We ran r2SCAN meta-GGA on Sb substituting for Si at the coincidence interface of tetragonal MoSi2(110) with Ta-terminated WC-type TaN(0001) (substituting on the most compressed Si site, one solute atom per 0.71 nm², matched at 4:9 surface cells, rotated by 0.1°, TaN strained by 2.8% and 2.5%) (remark: not checked against measurements; an idealized interface, with no sites tried inside the TaN) and found that its segregation energy E_seg (zero: solute substituting in bulk MoSi₂, negative: bound) is 0.38 eV. When one Ne atom in a-ZrSiO₄ (at one cell's bottleneck, in a ring of 5 Zr, 4 Si and 9 O atoms, centred 2.06 Å from the nearest atom of the undisturbed glass, closest contact Ne to O 2.34 Å, at the transition state) is calculated with r²SCAN+rVV10 (remark: a learned potential made the glass), the harmonic vibrational frequency of the guest's highest mode with the glass atoms frozen is 340 cm⁻¹ and the rigid-host harmonic frequency ω of guest mode 2 (in descending order of frequency) is 190 cm⁻¹. When atomic nitrogen on the bare InAs(110) surface (θ = 0.64 nm⁻²) is calculated with HSE06-D3//r²SCAN+rVV10 (remark: the same calculation in r2SCAN+rVV10 missed its lab check; a bond of the surface opens), the adsorption energy E_ads (negative = exothermic) is -2.64 eV and the adsorption energy per half N₂ molecule consumed, free N₂ as reference is 2.26 eV. When Pd on C's site in C (Fd-3m) (charge +1, spin 1/2, about C3v symmetry, nucleus: Pd with 12 C at 1.85 to 2.56 Å, part of the defect, 1.86 Å from the atom with the most spin) is calculated with PBEsol on HSE06 geometries, the site spin magnetisation (Voronoi-cell integration) is 0.202 electrons. When an O atom (bonded to 3 In at 2.04 to 2.11 Å) (the lower in coupling of 2 such) in amorphous In₂O₃ (defect-free, melt-quenched sample 5) is calculated with r²SCAN with semicore states (remark: such values missed their lab check; a learned potential made the glass), the ¹⁷O QCC (C_Q) is 4.91 MHz. When cubic Mo₃Al (Pm3̄n) (Cr₃Si-type phase, under pure shear stress on (001) along [010]) is calculated with r2SCAN meta-GGA, the volumetric strain at a shear strain of 21% is 1.8 %, the volumetric strain at a shear strain of 24.5% is 2.5 %, the volumetric strain at a shear strain of 28% is 3.3 %, the volumetric strain at a shear strain of 31.5% is 4.0 %, the volumetric strain at a shear strain of 35% is 4.9 % and the volumetric strain at a shear strain of 38.5% is 5.9 %. We ran RPBE ΔSCF on r²SCAN+rVV10 geometries on a C atom (in C8H21N2Si; bonded to N and 3 C; C-N 1.48 Å, C-C 1.52 to 1.53 Å) of reacted SiH2(NHtBu)2 (split into C8H21N2Si (on Co and Si) and H (on Co and Si)) on adsorbate-free (111) surface of CoSi₂ with Si/Co/Si as its top three atomic layers (θ = 0.91 nm⁻²) (remark: not checked against measurements; other products may be lower; the hole is probably overscreened in this small cell; a charge-transfer final state, so the main line may lie higher) and found that its core-level C 1s binding-energy shift (relative to C bonded to N and 3 C in gaseous SiH2(NHtBu)2, after adding the adsorbate-free surface's work function) is -0.10 eV. When a complex of S on the O site and N on the O site in zincite (zinc oxide) (charge +2, spin 1/2, about C1 symmetry, nucleus: O with 4 Zn at 1.95 to 2.00 Å, 3.85 Å from the atom with the most spin) is calculated with HSE06 hybrid DFT, the a_iso(¹⁷O) is -14.0 MHz, the axial component of the ¹⁷O hyperfine tensor, (A∥ − A_iso)/2 is -6.52 MHz, the quadrupolar coupling constant χ of oxygen-17 is -1.04 MHz, the electric field gradient asymmetry parameter is 0.24, the site spin magnetisation (Voronoi-cell integration) is 0.040 electrons and the s-orbital spin population in the atom's PAW sphere is 0.002 electrons. When a primary knock-on gallium atom in ordered In₀.₅Ga₀.₅As (CuAu-type ordered zincblende, As_4 first-neighbour shell, 144 atoms, T = 0 K, direction about 3° from [100] and 51° to the closest bond, passing 1.9 Å from the As atom 4.5 Å ahead) is calculated with r²SCAN molecular dynamics (remark: not checked against measurements), the E_stored (relaxed defects, E_PKA = 17.2 eV) is 4.74 eV. We ran DD-RSH-CAM on Bi on the Al site in monoclinic Al₇BN₈ (Cm) (ordered-alloy cell, site 4b, N coordination number 4, mean interatomic distance to these N atoms 1.88 Å) and found that its shortest Bi–N separation, defect charge +2 is 2.03 Å, its displacement of Bi from the lattice site in charge state +2 is 0.03 Å, its shortest Bi–N separation, defect charge +1 is 2.09 Å, its displacement of Bi from the lattice site in charge state +1 is 0.13 Å, its shortest Bi–N separation, defect charge 0 is 2.11 Å and its displacement of Bi from the lattice site in charge state 0 is 0.17 Å. When Si on Hf's site next to a vacancy of O in HfZrO4 (Pc) (polar orthorhombic phase, Hf and Zr in alternate (001) planes, charge -1, spin 1/2, on the O site with 2 Hf and 1 Zr at a mean 2.11 Å, about C1 symmetry, nucleus: Zr with 7 O at 2.09 to 2.29 Å, 3.12 Å from the atom with the most spin) is calculated with HSE06 hybrid DFT (remark: the isotropic part is numerically unsure by about 3 MHz; the isotropic part lacks core polarization), the isotropic ⁹¹Zr HFCC is 14.1 MHz. When a complex of the N vacancy and B on the Ga site in wurtzite gallium nitride (charge +1, C3v symmetry, local vibrational mode: the 2nd highest of 5, mostly of atoms other than the defect's B) is calculated with r2SCAN meta-GGA, the harmonic wavenumber ν̃ is 805 cm⁻¹. We ran r2SCAN meta-GGA on a Ga atom (bonded to 4 O; 3.60 Å from the defect) at an O vacancy (charge +2; the missing O was bonded to 3 Ga; nearest metals Ga at 1.7 Å, Ga at 2.3 Å, Ga at 2.3 Å, Ga at 3.4 Å and Ga at 3.6 Å) in amorphous multicomponent oxide with In, Ga and Zn cations in a mole ratio of 1:4:1 (remark: such values missed their lab check; a learned potential made the glass) and found that its ⁷¹Ga quadrupole coupling constant (C_Q) is 29.4 MHz and its quadrupolar asymmetry parameter ηQ is 0.79. When an O atom (bonded to 1 In and 2 Ga; 2.80 Å from the defect) at an O vacancy holding one H (charge +1; as H on metal; the missing O was bonded to 1 In and 2 Ga; nearest metals Ga at 1.8 Å, In at 2.2 Å, Ga at 2.5 Å, Ga at 3.4 Å and Ga at 3.8 Å) in amorphous multicomponent oxide with In, Ga and Zn cations in a mole ratio of 2:3:1 is calculated with r2SCAN meta-GGA (remark: such values missed their lab check; a learned potential made the glass), the ¹⁷O QCC (C_Q) is 4.41 MHz and the quadrupolar asymmetry parameter ηQ is 0.79. When O_i point defect near the interface of a-La₂O₃ on a-SiO₂ (distance to interface 1 = 3.2 Å, in a-La₂O₃, local coordination 4 La + 1 O at q = +2, 4 La at q = -2) is calculated with HISS (remark: one site in one model; includes a wider rearrangement of the stack; the defect moves or rebonds away from this site; not converged with the cell's size; its depth differs with its charge; the same calculation in HSE06 missed its lab check), the Hubbard U of the defect level, U_eff, with q = 0 as the middle charge state is 1.02 eV and the Hubbard U of the defect level, U_eff, with q = -1 as the middle charge state is -1.17 eV. When the etch step (*O)3Si(OH) + H2O(g) → (*O)2Si(OH)2 + *OH (H2O breaking the Si-O back bond) on α-quartz SiO2(10-10) with 7.6 vicinal silanols per nm² (1.31 nm² cell) is calculated with rev-vdW-DF2//r²SCAN+rVV10 (remark: not checked against measurements), the E_ads = E(surface + reactant) − E(surface) − E(reactant) is -0.61 eV, the product energy minus the sum of the isolated reactant energies is 0.13 eV and the reaction energy ΔE at the best site identified (product minus isolated reactants) is -0.05 eV.